Calculations on ordered Ca<sub>0.5</sub>Sr<sub>0.5</sub>RuO<sub>3</sub> (space group #44) with r²SCAN yield a magnetization M of 0.40 Bohr magnetons per atom.
Calculations on TaNbP2 (space group Imm2) (-0.8% biaxial strain in the (001) plane) with SevenNet-l3i5 (machine-learned potential) yield a softest optical mode frequency at q = 0 (negative if unstable) of 129.7 cm^-1.
Calculations on Sn<sub>2</sub>TiSiO<sub>8</sub> (space group #2) with PBEsol yield a calculated density of 5.784 g/cc, an average distance from each atom to its closest neighbor of 1.875 Å, a unit-cell parameter a of 4.641 Å, a b lattice parameter of 5.418 Å, a unit-cell edge length c of 5.448 Å and an average distance from the Si site to its 6 nearest neighbors of 1.825 Å.
Calculations on rutile VO2 (space group P42/mnm) with LDA yield a magnetization M of 0.00 Bohr magnetons per atom.
Calculations on InLiPCl (space group #187) with PBE yield a computed electronic band gap of 0.00 eV.
Calculations on ordered Hf<sub>0.5</sub>Ti<sub>0.5</sub>NbSi<sub>2</sub> (space group #6) (-1.5% (100) biaxial strain) with PBEsol yield a V/N of 15.0 Å³/atom.
With PBE, we obtain for 3R-WS<sub>2</sub> (-3% (0001) biaxial strain) a computed electronic band gap of 0.98 eV. Experiment gives unstrained WS2 (3R, R3m) an optical gap of 2.07 eV.
Calculations on NbTa<sub>4</sub>HfC<sub>6</sub> (space group #156) (-1.2% axial strain in the [11-20] direction) with PBE yield an electronic density of states near the Fermi level (within about 0.4 eV) of 0.296 states/eV per atom.